DFT results

compound, symmetry, system, method, remark, result
Na2Ge4O9, "Pca2_1, orthorhombic", -, r2SCAN, -, electron band mass 0.38 mₑ
AlInSb2, "R3m, rhombohedral", (0001) plane strained biaxially by -1%, r2SCAN, without LO-TO splitting, ω_max(Γ) 314 cm^-1
Rh6AgCu, C2/m, -, PBEsol, without LO-TO splitting, ω_max(Γ) 249 cm^-1
BiLaTe, "P4/nmm, tetragonal", -, PET-OMat-S (machine-learned potential), -, second-order elastic constant C44 21.32 GPa; Hill-averaged Poisson ratio 0.262; longitudinal sound velocity v_l (polycrystalline) 3.278 km s⁻¹; S-wave velocity of the polycrystalline material 1.862 km s⁻¹; elastic Debye temperature θ_D 191.9 K
GaCo2BaAs, "Cmme, orthorhombic", FM spin arrangement, N12, -, calculated energy band gap 0.00 eV
Cd4Mg3ZnS2Te6, Cm, +4.5% shear strain between [010] and [100], vdW-DF-C09, -, electron band mass 0.12 mₑ
FeIrPdGa, F-43m, -, TM, -, formation energy per atom -0.30 eV atom⁻¹
Sr2SiH8, C2/m, -, OFR2, -, electron band mass 0.62 mₑ
Cd2Co, "Fddd, orthorhombic", -, vdW-DF2, doubtful: it includes the strain energy of another functional's geometry, formation energy per atom 0.31 eV atom⁻¹
Ni9CoMn2, "P4/mmm, tetragonal", -, r2SCAN, -, formation energy per atom -0.14 eV atom⁻¹
Ga4As3Sb, "P-43m, cubic", -, GFN1-xTB (tight binding), -, K_0 57 GPa
Zn6SSeTe4, "Cm, monoclinic", -, PBEsol, -, lattice parameter a 15.90 Å; cell parameter along the b axis 4.239 Å; c-axis lattice parameter 9.652 Å; volumetric mass density 5.379 g/cm^3; average distance from each atom to its closest neighbor 2.483 Å; angle between the a and c axes of the conventional cell 105.8 °